Relaxed structures from a DFT study of interstitial Li in Ga3AlAs4 (P-43m)

They can include metastable forms and reference structures, such as a clean host or a free molecule. Learned potentials proposed many of the starting structures, and made any amorphous part.

A periodic cell (Al6As24Ga18Li, charge +1), relaxed in r2SCAN:
49
Lattice="-5.6712 -5.6712 5.6712 -5.6712 5.6712 5.6712 -5.6712 0 -11.3425" pbc="T T T"
As -7.107 1.41 -7.087
Ga -8.511 -2.834 -5.728
Al -5.642 0.033 -5.7
Ga -8.517 2.836 -5.676
As -9.95 -4.276 -4.277
As -7.064 -1.393 -4.281
As -9.936 1.423 -4.263
As -4.253 1.411 -4.237
Li -8.498 -2.85 -2.828
Ga -11.402 -2.832 -2.84
Ga -2.824 -0.006 -2.831
Ga -8.506 0.054 -2.838
Ga -11.345 2.839 -2.844
As -9.95 -1.391 -1.395
As -4.241 -1.407 -1.405
As -12.756 1.411 -1.435
As -7.076 1.424 -1.411
As -9.93 4.24 -1.41
Al -11.369 0.033 0.027
Al -5.667 0.002 0.001
Ga -8.495 2.836 0.001
Ga -8.504 -2.833 0.053
As -12.751 -1.433 1.407
As -7.076 -1.408 1.424
As -1.422 -1.42 1.419
As -9.903 1.41 1.416
As -4.258 1.418 1.416
As -7.088 4.252 1.42
Ga -11.337 -2.832 2.841
Ga -5.671 -2.84 2.834
Ga -14.176 -0.055 2.833
Ga -8.496 -0.004 2.846
Ga -2.843 -0.003 2.823
Ga -11.282 2.84 2.834
Ga -5.67 2.832 2.834
As -4.265 -1.407 4.245
As -4.253 4.253 4.25
As -7.089 -4.248 4.252
As -9.919 -1.419 4.252
As -12.731 1.395 4.276
As -7.083 1.419 4.253
Al -5.703 5.643 5.642
Ga -8.512 -2.844 5.671
Al -11.31 -0.028 5.7
Al -5.675 0.002 5.668
Ga -8.5 2.829 5.668
As -7.101 -1.407 7.074
As -9.922 1.424 7.088
Ga -8.517 -0.004 8.501

A periodic cell (Al6As24Ga18Li, charge +1), relaxed in r2SCAN with forces of up to 0.13 eV/Å left:
49
Lattice="-5.6712 -5.6712 5.6712 -5.6712 5.6712 5.6712 -5.6712 0 -11.3425" pbc="T T T"
As -7.116 1.372 -7.117
Ga -8.533 -2.887 -5.702
Al -5.705 -0.044 -5.706
Ga -8.532 2.782 -5.702
As -9.958 -4.288 -4.284
As -7.127 -1.451 -4.294
As -9.95 1.374 -4.281
As -4.301 1.369 -4.283
Ga -11.376 -2.882 -2.859
Ga -8.54 -0.046 -2.868
Ga -2.826 -0.005 -2.902
Ga -11.367 2.786 -2.867
Ga -5.711 2.792 -2.869
Ga -14.17 -0.084 -2.829
As -9.961 -1.454 -1.452
As -4.261 -1.422 -1.466
As -7.123 1.376 -1.455
As -12.781 1.377 -1.443
As -9.962 4.204 -1.437
Ga -8.58 -2.884 -0.031
Li -5.714 -2.88 -0.036
Al -11.375 -0.044 -0.028
Al -5.697 0.006 -0.026
Ga -8.534 2.788 -0.04
As -12.785 -1.465 1.379
As -7.137 -1.43 1.411
As -9.952 1.374 1.377
As -4.272 1.378 1.401
As -7.119 4.19 1.392
Ga -14.251 -0.086 2.769
Ga -8.569 -0.006 2.844
Ga -2.861 -0.046 2.814
Ga -11.374 2.802 2.761
Ga -5.689 2.793 2.811
Ga -5.692 -2.872 2.852
As -7.11 -4.301 4.238
As -9.944 -1.485 4.219
As -4.274 -1.451 4.24
As -12.808 1.334 4.195
As -7.1 1.372 4.228
As -4.285 4.206 4.237
Al -11.368 -0.103 5.636
Ga -8.489 2.8 5.646
Ga -8.529 -2.885 5.65
Al -5.693 -0.041 5.655
Al -5.691 5.626 5.65
As -7.109 -1.466 7.054
As -9.926 1.352 7.085
As -7.106 4.22 7.071

A periodic cell (Al6As24Ga18Li, charge +1), relaxed in r2SCAN with forces of up to 0.12 eV/Å left:
49
Lattice="-5.6712 -5.6712 5.6712 -5.6712 5.6712 5.6712 -5.6712 0 -11.3425" pbc="T T T"
As -7.084 1.426 -7.136
Al -5.663 0.006 -5.762
Ga -8.538 -2.882 -5.749
Ga -8.499 2.835 -5.713
As -9.92 -4.264 -4.283
As -7.098 -1.443 -4.334
As -9.922 1.423 -4.306
Ga -11.337 -2.837 -2.882
Ga -8.528 0.004 -2.885
Li -5.692 -0.032 -2.85
Ga -2.783 -0.007 -2.859
Ga -11.334 2.827 -2.877
As -9.927 -1.414 -1.465
As -12.743 1.407 -1.462
As -9.911 4.249 -1.47
As -4.224 -1.447 -1.412
As -7.103 1.442 -1.418
Ga -8.474 -2.807 -0.064
Al -11.336 -0.002 -0.042
Al -5.663 0 0.025
Ga -8.538 2.869 0.006
As -9.897 -4.242 1.358
As -12.75 -1.418 1.368
As -7.084 -1.427 1.402
As -9.913 1.394 1.384
As -4.234 1.421 1.399
As -7.063 4.247 1.387
Ga -11.33 -2.798 2.8
Ga -5.66 -2.845 2.81
Ga -14.161 -0.006 2.789
Ga -8.496 -0.007 2.817
Ga -2.823 -0.01 2.803
Ga -11.334 2.791 2.8
Ga -5.652 2.832 2.814
As -7.074 -4.252 4.236
As -9.912 -1.416 4.234
As -4.251 -1.412 4.217
As -12.754 1.401 4.224
As -7.072 1.41 4.217
Ga -8.497 -2.839 5.644
Al -11.33 -0.001 5.642
Al -5.666 -0.006 5.638
Ga -8.461 2.787 5.682
As -7.079 -1.418 7.05
As -9.923 1.404 7.069
As -7.073 4.256 7.058
Ga -8.496 -0.016 8.474
As -9.915 -1.416 9.897
Al -11.331 -0.005 11.31

A periodic cell (Al12As48Ga36Li, charge +1), relaxed in r2SCAN:
97
Lattice="5.6712 11.3425 5.6712 5.6712 5.6712 -11.3425 -5.6712 11.3425 -5.6712" pbc="T T T"
As 1.405 15.583 -12.751
Ga 2.838 14.171 -11.34
Al -0.004 17.013 -11.344
Ga 2.836 19.851 -11.276
As 4.238 9.938 -9.937
As 1.414 12.759 -9.928
As -1.417 15.599 -9.929
As 4.253 15.593 -9.924
As 1.404 18.42 -9.913
As 4.265 21.28 -9.911
Ga -0.002 8.508 -8.509
Ga 5.606 8.511 -8.506
Ga 2.827 11.348 -8.503
Ga 0.003 14.184 -8.515
Ga 5.671 14.183 -8.5
Ga 2.843 17.014 -8.504
Ga 5.674 19.846 -8.499
Ga 2.831 22.687 -8.497
Ga 5.664 25.512 -8.51
As 4.238 7.081 -7.08
As 1.414 9.928 -7.088
As 7.069 9.948 -7.067
As -1.409 12.752 -7.104
As 4.251 12.763 -7.09
As 1.418 15.599 -7.093
As 7.087 15.602 -7.086
As 4.254 18.43 -7.086
As 1.414 21.268 -7.085
As 7.085 21.271 -7.087
As 4.252 24.102 -7.085
Ga 2.834 2.837 -5.673
Ga 2.827 8.513 -5.668
Al -0.001 11.342 -5.675
Ga -2.836 14.181 -5.735
Ga 2.839 14.187 -5.674
Ga 8.499 14.184 -5.668
Al 0.028 17.043 -5.696
Al 5.67 17.015 -5.672
Ga 8.497 19.845 -5.675
Ga 2.84 19.854 -5.673
Al 5.669 22.685 -5.673
Al 5.646 11.372 -5.644
As 1.414 7.088 -4.257
As -1.408 9.912 -4.266
As 4.25 9.928 -4.253
As -4.277 12.742 -4.276
As 1.43 12.749 -4.267
As -1.396 15.62 -4.274
As 4.258 15.597 -4.258
As 9.921 15.597 -4.252
As 1.424 18.435 -4.254
As 7.084 18.431 -4.255
As 4.258 21.27 -4.257
As 7.089 12.764 -4.248
Ga 2.839 5.676 -2.844
Ga 0.003 8.499 -2.833
Ga 5.669 8.516 -2.833
Ga -2.836 11.281 -2.836
Ga 2.839 11.342 -2.829
Li -2.83 14.17 -2.83
Ga 0.067 14.18 -2.835
Ga 5.67 14.183 -2.831
Ga 2.846 17.016 -2.841
Ga 8.495 17.011 -2.838
Ga 0.003 19.856 -2.844
Ga 2.833 22.682 -2.847
As 1.406 4.266 -1.433
As -1.419 7.086 -1.418
As 4.252 7.092 -1.421
As 1.419 9.922 -1.418
As -1.393 12.74 -1.394
As 4.256 12.759 -1.417
As 1.432 15.609 -1.406
As 7.086 15.598 -1.413
As -1.407 18.448 -1.407
As 4.257 18.43 -1.419
As 1.419 21.268 -1.421
Al -0.003 5.673 -0.003
Ga 2.843 8.512 0
Al 0.029 11.316 0.029
Al 5.672 11.344 -0.002
Ga 2.844 14.175 0.003
Al 0.001 17.016 0.001
Al 5.67 17.014 -0.002
Ga 2.832 19.841 -0.007
As 1.406 7.103 1.406
As 4.256 9.931 1.415
As 1.42 12.764 1.421
As 7.087 12.76 1.413
As 4.256 15.6 1.414
As 1.416 18.43 1.417
Ga 2.836 5.737 2.836
Ga 2.836 11.34 2.836
Ga 5.668 14.174 2.826
Ga 2.834 17.01 2.834
As 4.25 12.763 4.25
Al 5.643 11.316 5.643

A periodic cell (Al6As24Ga18Li, charge +1), relaxed in r2SCAN with forces of up to 0.11 eV/Å left:
49
Lattice="-5.6712 -5.6712 5.6712 -5.6712 5.6712 5.6712 -5.6712 0 -11.3425" pbc="T T T"
Ga -8.501 0.028 -8.476
As -9.901 -1.403 -7.06
As -7.06 1.428 -7.065
Al -11.306 -5.641 -5.658
Ga -8.495 -2.844 -5.663
Al -5.637 0.023 -5.654
Al -11.329 0.001 -5.644
Ga -8.496 2.824 -5.65
As -7.015 -1.46 -4.28
As -9.904 -4.238 -4.218
As -12.738 -1.412 -4.234
As -9.908 1.412 -4.213
Ga -8.406 -0.082 -2.887
Ga -11.401 2.92 -2.889
Ga -11.327 -2.812 -2.811
Ga -14.145 -0.005 -2.817
Ga -2.82 0.032 -2.792
As -7.066 -4.242 -1.389
As -15.564 -1.404 -1.38
As -9.91 -1.387 -1.38
As -4.236 -1.405 -1.4
As -12.715 1.413 -1.392
Li -9.886 1.433 -1.414
As -7.072 1.415 -1.385
As -9.905 4.25 -1.39
Ga -8.474 -2.814 0.031
Al -5.648 -0.001 0.033
Al -11.404 -0.072 0.117
Ga -8.389 2.938 0.101
As -9.896 -4.241 1.436
As -7.053 -1.413 1.445
As -1.442 -1.358 1.391
As -9.888 1.421 1.415
As -4.235 1.433 1.432
As -12.788 -1.467 1.505
As -7.005 4.321 1.497
Ga -8.471 -0.002 2.846
Ga -11.302 -2.845 2.881
Ga -5.642 -2.826 2.863
Ga -14.167 0.022 2.874
Ga -11.301 2.823 2.862
Ga -5.627 2.833 2.881
As -7.061 -4.232 4.282
As -9.898 -1.4 4.276
As -7.063 1.421 4.275
Ga -8.484 -2.822 5.693
Al -11.296 0.032 5.688
Ga -8.498 2.83 5.676
As -9.889 1.431 7.125

A periodic cell (Al6As24Ga18Li, charge +1), relaxed in r2SCAN with forces of up to 0.19 eV/Å left:
49
Lattice="-5.6712 -5.6712 5.6712 -5.6712 5.6712 5.6712 -5.6712 0 -11.3425" pbc="T T T"
Ga -8.49 -0.018 -8.467
As -9.911 -1.429 -7.054
As -7.076 1.393 -7.051
As -9.899 4.248 -7.045
Ga -8.5 -2.84 -5.632
Al -11.303 -0.024 -5.611
Al -5.659 -0.012 -5.64
Ga -8.491 2.806 -5.648
Al -11.32 5.658 -5.629
As -9.904 -4.265 -4.214
As -12.739 -1.432 -4.216
As -7.067 -1.435 -4.218
As -9.897 1.404 -4.203
As -4.232 1.403 -4.215
As -12.738 4.253 -4.213
Ga -11.341 -2.868 -2.797
Ga -14.167 -0.023 -2.811
Ga -8.5 -0.037 -2.8
Ga -2.81 -0.015 -2.789
Ga -11.319 2.834 -2.81
Ga -5.745 2.74 -2.735
As -9.92 -1.444 -1.368
As -4.235 -1.436 -1.381
As -12.772 1.437 -1.416
As -9.907 4.238 -1.376
As -7.111 1.355 -1.335
Ga -8.417 -2.932 -0.052
Al -11.388 0.039 -0.022
Ga -8.496 2.83 0.045
Al -5.639 -0.028 0.052
As -12.736 -1.447 1.448
As -7.07 -1.443 1.462
As -9.902 1.382 1.455
As -4.235 1.4 1.458
As -7.071 4.239 1.454
Li -9.771 -1.489 1.568
Ga -5.65 -2.867 2.886
Ga -14.173 -0.032 2.856
Ga -11.314 2.826 2.86
Ga -5.631 2.841 2.864
Ga -8.394 0.077 2.963
As -12.697 1.354 4.246
As -7.062 -4.279 4.293
As -9.889 -1.447 4.284
As -7.016 1.457 4.347
Ga -8.473 -2.871 5.711
Al -11.307 -0.032 5.711
Ga -8.496 2.842 5.732
As -9.909 1.401 7.121

A periodic cell (Al6As24Ga18Li, charge +1), relaxed in HSE06:
49
Lattice="-5.6712 -5.6712 5.6712 -5.6712 5.6712 5.6712 -5.6712 0 -11.3425" pbc="T T T"
As -7.107 1.41 -7.087
Ga -8.511 -2.834 -5.728
Al -5.642 0.033 -5.7
Ga -8.517 2.836 -5.676
As -9.95 -4.276 -4.277
As -7.064 -1.393 -4.281
As -9.936 1.423 -4.263
As -4.253 1.411 -4.237
Li -8.498 -2.85 -2.828
Ga -11.402 -2.832 -2.84
Ga -2.824 -0.006 -2.831
Ga -8.506 0.054 -2.838
Ga -11.345 2.839 -2.844
As -9.95 -1.391 -1.395
As -4.241 -1.407 -1.405
As -12.756 1.411 -1.435
As -7.076 1.424 -1.411
As -9.93 4.24 -1.41
Al -11.369 0.033 0.027
Al -5.667 0.002 0.001
Ga -8.495 2.836 0.001
Ga -8.504 -2.833 0.053
As -12.751 -1.433 1.407
As -7.076 -1.408 1.424
As -1.422 -1.42 1.419
As -9.903 1.41 1.416
As -4.258 1.418 1.416
As -7.088 4.252 1.42
Ga -11.337 -2.832 2.841
Ga -5.671 -2.84 2.834
Ga -14.176 -0.055 2.833
Ga -8.496 -0.004 2.846
Ga -2.843 -0.003 2.823
Ga -11.282 2.84 2.834
Ga -5.67 2.832 2.834
As -4.265 -1.407 4.245
As -4.253 4.253 4.25
As -7.089 -4.248 4.252
As -9.919 -1.419 4.252
As -12.731 1.395 4.276
As -7.083 1.419 4.253
Al -5.703 5.643 5.642
Ga -8.512 -2.844 5.671
Al -11.31 -0.028 5.7
Al -5.675 0.002 5.668
Ga -8.5 2.829 5.668
As -7.101 -1.407 7.074
As -9.922 1.424 7.088
Ga -8.517 -0.004 8.501

A periodic cell (Al6As24Ga18Li, net moment 1 μB), relaxed in HSE06:
49
Lattice="-5.6712 -5.6712 5.6712 -5.6712 5.6712 5.6712 -5.6712 0 -11.3425" pbc="T T T"
As -7.086 -1.412 -9.923
As -7.104 1.403 -7.087
Ga -8.51 -2.843 -5.73
Al -5.644 0.034 -5.699
Ga -8.514 2.826 -5.679
As -9.95 -4.272 -4.275
As -7.063 -1.404 -4.279
As -9.939 1.425 -4.266
As -4.256 1.405 -4.24
Li -8.499 -2.851 -2.829
Ga -11.403 -2.842 -2.837
Ga -2.822 -0.009 -2.829
Ga -8.506 0.064 -2.838
Ga -11.349 2.828 -2.841
Ga -5.665 2.828 -2.831
As -15.596 -1.413 -1.415
As -9.947 -1.402 -1.397
As -4.248 -1.401 -1.405
As -12.757 1.405 -1.431
As -7.074 1.423 -1.405
As -9.931 4.23 -1.41
Al -11.367 0.034 0.025
Al -5.66 0.002 0.009
Ga -8.499 2.827 0.004
Ga -8.505 -2.843 0.056
As -12.748 -1.442 1.404
As -7.079 -1.401 1.42
As -9.908 1.403 1.414
As -4.25 1.423 1.414
As -7.089 4.258 1.415
Ga -5.67 -2.823 2.833
Ga -14.176 -0.049 2.833
Ga -8.495 -0.007 2.849
Ga -2.847 -0.008 2.821
Ga -11.28 2.83 2.835
Ga -5.668 2.848 2.832
As -7.087 -4.247 4.248
As -9.927 -1.411 4.251
As -4.266 -1.401 4.252
As -12.734 1.397 4.277
As -7.084 1.424 4.251
Al -5.705 5.645 5.638
Ga -8.51 -2.825 5.666
Al -11.307 -0.026 5.705
Al -5.683 0.002 5.662
Ga -8.5 2.846 5.67
As -7.095 -1.403 7.076
As -9.919 1.425 7.089
Ga -8.519 -0.01 8.498

A periodic cell (Al6As24Ga18Li, charge +1), relaxed in DD-RSH-CAM:
49
Lattice="-5.6712 -5.6712 5.6712 -5.6712 5.6712 5.6712 -5.6712 0 -11.3425" pbc="T T T"
As -7.103 1.405 -7.084
Ga -8.51 -2.833 -5.732
Al -5.647 0.027 -5.696
Ga -8.517 2.838 -5.679
As -9.946 -4.273 -4.274
As -7.065 -1.397 -4.277
As -9.937 1.423 -4.266
As -4.259 1.407 -4.242
Ga -11.404 -2.832 -2.839
Li -8.499 -2.848 -2.829
Ga -2.824 -0.004 -2.831
Ga -8.506 0.056 -2.838
Ga -11.347 2.839 -2.845
As -9.947 -1.396 -1.397
As -4.243 -1.405 -1.401
As -12.753 1.407 -1.431
As -7.074 1.421 -1.407
As -9.934 4.24 -1.406
Al -11.366 0.027 0.023
Al -5.666 0.002 0.002
Ga -8.495 2.837 0.003
Ga -8.503 -2.834 0.057
As -12.749 -1.431 1.405
As -7.074 -1.405 1.423
As -1.417 -1.414 1.415
As -9.909 1.405 1.409
As -4.258 1.416 1.413
As -7.084 4.256 1.418
Ga -11.337 -2.832 2.842
Ga -5.671 -2.841 2.834
Ga -14.178 -0.058 2.834
Ga -8.497 -0.002 2.846
Ga -2.844 -0.003 2.823
Ga -11.278 2.839 2.836
Ga -5.67 2.831 2.834
As -4.269 -1.404 4.247
As -7.085 -4.251 4.255
As -9.924 -1.413 4.254
As -12.735 1.396 4.273
As -7.081 1.416 4.257
Al -5.697 5.648 5.645
Ga -8.513 -2.842 5.668
Al -11.314 -0.024 5.698
Al -5.675 0.003 5.668
Ga -8.5 2.829 5.67
As -7.098 -1.406 7.07
As -9.925 1.42 7.086
Ga -8.515 -0.005 8.5
As -9.928 -1.415 9.923

A periodic cell (Al6As24Ga18Li, net moment 1 μB), relaxed in DD-RSH-CAM:
49
Lattice="-5.6712 -5.6712 5.6712 -5.6712 5.6712 5.6712 -5.6712 0 -11.3425" pbc="T T T"
As -7.083 -1.41 -9.924
As -7.103 1.4 -7.084
Ga -8.509 -2.843 -5.73
Al -5.645 0.035 -5.698
Ga -8.514 2.826 -5.678
As -9.951 -4.274 -4.276
As -7.062 -1.402 -4.28
As -9.942 1.421 -4.269
As -4.258 1.402 -4.241
Li -8.499 -2.851 -2.829
Ga -11.403 -2.842 -2.837
Ga -2.821 -0.01 -2.828
Ga -8.505 0.064 -2.838
Ga -11.347 2.828 -2.841
Ga -5.666 2.828 -2.832
As -15.598 -1.411 -1.412
As -9.948 -1.4 -1.395
As -4.25 -1.4 -1.403
As -12.755 1.402 -1.43
As -7.071 1.419 -1.402
As -9.934 4.234 -1.407
Al -11.367 0.036 0.024
Al -5.66 0.001 0.01
Ga -8.499 2.826 0.003
Ga -8.506 -2.844 0.055
As -12.745 -1.438 1.401
As -7.077 -1.399 1.417
As -9.909 1.4 1.412
As -4.254 1.421 1.412
As -7.087 4.26 1.412
Ga -5.669 -2.823 2.833
Ga -14.176 -0.049 2.833
Ga -8.494 -0.008 2.849
Ga -2.848 -0.009 2.821
Ga -11.28 2.829 2.834
Ga -5.668 2.849 2.832
As -7.084 -4.248 4.252
As -9.931 -1.409 4.253
As -4.268 -1.399 4.254
As -12.732 1.395 4.278
As -7.081 1.423 4.253
Al -5.704 5.645 5.639
Ga -8.51 -2.825 5.666
Al -11.308 -0.026 5.704
Al -5.683 0.002 5.662
Ga -8.5 2.847 5.669
As -7.093 -1.401 7.074
As -9.922 1.424 7.086
Ga -8.52 -0.01 8.497
